First-principles data

Within OFR2, Ta5Se2 [I4/mmm] is found to have a computed band gap E$_{g}$ of 0.00 eV. The (101) surface of Sc3Ru2Au [P4/mmm] (12.3 Å film) was studied in r2SCAN+SOC (remark: doubtful: it includes the strain energy of another functional's geometry), where its E$_{surf}$ equals 2.12 J/m².